Calculated properties

Compound & Case & Functional & Remark & Result \\
\hline
β-Si3N4(0001) with 6.0 NH2 and 6.0 NH per nm² & reaction N-Si(NCO)3* + NH3 → N-Si(NCO)2(NH2)* + HNCO (co-reactant's ligand exchange; following N-H* + Si(NCO)4 → N-Si(NCO)3* + HNCO; the grafted Si is bonded to one NH of the surface), 1.50 nm² cell & r2SCAN+rVV10 & this method missed its lab check on barriers; a higher saddle may lie on the way & intrinsic activation energy (adsorbed state to transition state) 0.56 eV; E(TS) − E(separated reactants) 0.15 eV \\
α-cristobalite SiO2(101) with 4.9 single silanols per nm² & reaction O-Ta(NMe2)4* + OH → O-Ta(NMe2)3(NMeCH2)* + H2O (hydrogen abstraction by a radical; following O-H* + Ta(NMe2)5 → O-Ta(NMe2)4* + HNMe2; the grafted Ta is bonded to one O of the surface), 1.63 nm² cell & r2SCAN+rVV10 & not checked against measurements; no saddle was found & forward activation energy E_a (from the initial state) 0.00 eV; overall activation energy (maximum energy increase from any state to any later state, including desorption) 0.26 eV \\
hydroxylated monoclinic HfO2(-111), with 2.3 terminal OH, 2.3 bridging OH and 2.3 H2O per nm² & reaction O-H* + Ti(OiPr)4 → O-Ti(OiPr)3* + iPrOH (first ligand exchange), 1.31 nm² cell & rev-vdW-DF2//r2SCAN+rVV10 & r2SCAN+rVV10 missed its lab check on barriers; a higher saddle may lie on the way & ΔE‡ (from the adsorbed state) 0.60 eV; apparent barrier referenced to separated reactants -1.12 eV; reverse activation energy from the adsorbed products 0.20 eV \\
Ge(111), with one H on each top Ge atom & etch step (*Ge)SiF3 → *GeF + SiF2(g) (SiF2 leaving), 1.25 nm² cell & RPBE//r2SCAN+rVV10 & r2SCAN+rVV10 missed its lab check on barriers; the saddle may be that of another motion & reaction barrier height 2.35 eV; reverse activation energy relative to the adsorbed products -0.01 eV; overall activation energy (maximum energy rise from any state to any later state, desorption included) 2.36 eV \\